Formula, Space group, Case, Functional, Remark, Result
Sr2ZnWS6, Fm-3m, -, vdW-DF2, -, density of states within about 0.2 eV of the Fermi level 0.267 states/eV per atom
perovskite-type Mn4C, Pm-3m, -1% biaxial strain in the (111) plane, DFT (PBE), doubtful, "density of states within about 0.2 eV of the Fermi level 0.775 states/eV per atom; largest spin moment on one atom 3.259 μB; energy relative to the unstrained cell 2.684 meV/atom; mean in-plane stress, positive in tension -4.149 GPa"
merenskyite (palladium ditelluride), -, -, optB88-vdW, -, density of states within about 0.2 eV of the Fermi level 0.482 states/eV per atom; mean Fermi velocity 6.807 10⁵ m/s
TaNbN2, P-6m2, +2% biaxial strain in the (11-20) plane, DFT (PBE), -, "density of states within about 0.2 eV of the Fermi level 0.190 states/eV per atom; mean Fermi velocity 3.971 10⁵ m/s; energy relative to the unstrained cell 16.89 meV/atom; mean in-plane stress, positive in tension 12.37 GPa"